## formation of [Bi(H3SiO4)(H2O)7]²⁺ from [Bi(H2O)8]³⁺ and H3SiO4⁻ in aqueous solution with release of H2O, ligand, in any protonation state: silicate
ωB97M-V/SMD//B3LYP-D4 with no outer waters results
remark: this method missed its lab check; the method's mean absolute error on like measurements is 8.1 log units
log10 K_assoc at T = 25 °C: 16.2
ΔG°_rxn(25 °C): -92.7 kJ/mol

## Rh at an Ni site in a-Ni50Ta50, mean over sites
PBEsol on r2SCAN geometries results
remark: not checked against measurements; a learned potential made the glass; only 2 sites gave a value; sites were chosen for an easy hop of the host's atom
defect-pair binding energy with a neighbouring V_Ni (positive: attractive, negative: repulsive): 0.21 eV
migration barrier into a neighboring Ni vacancy: 1.49 eV

## gas-phase dissociation ZrCp(NH2)3⁺ → Zr(NH2)3⁺ + Cp
ωB97M-V//ωB97X-D3(BJ) results
remark: not checked against measurements
reaction energy for dissociation at 0 K: 2.05 eV

## bare Ir(111), ordered monolayer of the thiol C18H38S (R-SH → RS* + ½ H2, R = octadecyl)
rev-vdW-DF2 results
remark: this kind of calculation missed its lab check
energetically most favorable coverage on a per-molecule basis (out of 3.93, 4.49 and 5.24): 3.93 molecules/nm²